PBEsol on HSE06 geometries gives the calcium-zinc pair (CaAl–ZnAl) in wurtzite AlN (net charge +1, electron spin 3/2, roughly Cs local symmetry) (remark: a state with opposed spins is lower; the ground state is unsure) a sum of Al atomic spin populations of 0.05 electrons, a sum of Ca atomic spin populations of 0.10 electrons, a sum of N atomic spin populations of 2.78 electrons and a sum of Zn atomic spin populations of 0.07 electrons.